First-principles data

- an O vacancy with added N near the interface of amorphous Al2O3 on amorphous InGa3Zn2O8, 0.4 Å into the amorphous Al2O3 from interface 2: TASK (remark: one site in one model; includes a wider rearrangement of the stack; the same calculation in HSE06 missed its lab check) E_t − E_v (+3/+2), a-InGa₃Zn₂O₈ 1.10 eV, E_t − E_v (+2/+1), a-InGa₃Zn₂O₈ 1.31 eV, E_t − E_v (+1/-1), a-InGa₃Zn₂O₈ 1.64 eV
- oxygen vacancy (V_O) close to the interface between amorphous HfO₂ and amorphous InGa₃Zn₂O₈, 3-coordinated site (all Hf) in amorphous HfO₂, 3.0 Å away from interface 2: HISS (remark: one site in one model; one charge is only metastable; the same calculation in HSE06 missed its lab check) E_t − E_v (+1/0), a-InGa₃Zn₂O₈ 4.43 eV